We ran G0W0@ωB97X-D3(BJ)//ωB97X-D3(BJ) on gaseous SnCl4(thf) (name: tetrachloro(tetrahydrofuran)tin) (remark: not checked against measurements) and found that its binding energy of occupied level 14, counted from the highest, with levels of like energy grouped is 16.0 eV, its binding energy of occupied level 15, counted from the highest, with levels of like energy grouped is 16.7 eV, its binding energy of occupied level 16, counted from the highest, with levels of like energy grouped is 18.2 eV, its binding energy of occupied level 17, counted from the highest, with levels of like energy grouped is 20.7 eV, its binding energy of occupied level 18, counted from the highest, with levels of like energy grouped is 20.8 eV and its binding energy of occupied level 19, counted from the highest, with levels of like energy grouped is 24.2 eV.
When gaseous [AlI3]2 (name: aluminium triiodide dimer) is calculated with G0W0@ωB97X-D3(BJ)//ωB97X-D3(BJ) (remark: not checked against measurements), the binding energy of occupied level 14, counted from the highest, with levels of like energy grouped is 22.8 eV.
We ran G0W0@ωB97X-D3(BJ)//ωB97X-D3(BJ) on gaseous SnMe3(CF3) (name: trimethyl(trifluoromethyl)tin) (remark: not checked against measurements) and found that its binding energy of occupied level 14, counted from the highest, with levels of like energy grouped is 22.6 eV, its binding energy of occupied level 15, counted from the highest, with levels of like energy grouped is 22.9 eV, its binding energy of occupied level 16, counted from the highest, with levels of like energy grouped is 37.4 eV and its binding energy of occupied level 17, counted from the highest, with levels of like energy grouped is 39.7 eV.
When gaseous AlCl2(hfac) (name: dichloro(hexafluoroacetylacetonato)aluminium) is calculated with G0W0@ωB97X-D3(BJ)//ωB97X-D3(BJ) (remark: not checked against measurements), the binding energy of occupied level 14, counted from the highest, with levels of like energy grouped is 16.8 eV, the binding energy of occupied level 15, counted from the highest, with levels of like energy grouped is 17.2 eV, the binding energy of occupied level 16, counted from the highest, with levels of like energy grouped is 17.6 eV, the binding energy of occupied level 17, counted from the highest, with levels of like energy grouped is 17.8 eV, the binding energy of occupied level 18, counted from the highest, with levels of like energy grouped is 18.0 eV and the binding energy of occupied level 19, counted from the highest, with levels of like energy grouped is 18.9 eV.
We ran G0W0@ωB97X-D3(BJ)//ωB97X-D3(BJ) on gaseous ZnEt(OSiH3) (name: ethyl(siloxo)zinc) (remark: not checked against measurements) and found that its binding energy of occupied level 14, counted from the highest, with levels of like energy grouped is 20.4 eV, its binding energy of occupied level 15, counted from the highest, with levels of like energy grouped is 24.1 eV and its binding energy of occupied level 16, counted from the highest, with levels of like energy grouped is 29.2 eV.
We ran G0W0@ωB97X-D3(BJ)//ωB97X-D3(BJ) on gaseous BCl2(StBu) (name: (tert-butanethiolato)dichloroborane) (remark: not checked against measurements) and found that its binding energy of occupied level 14, counted from the highest, with levels of like energy grouped is 22.4 eV, its binding energy of occupied level 15, counted from the highest, with levels of like energy grouped is 22.8 eV, its binding energy of occupied level 16, counted from the highest, with levels of like energy grouped is 25.2 eV, its binding energy of occupied level 17, counted from the highest, with levels of like energy grouped is 26.1 eV and its binding energy of occupied level 18, counted from the highest, with levels of like energy grouped is 26.4 eV.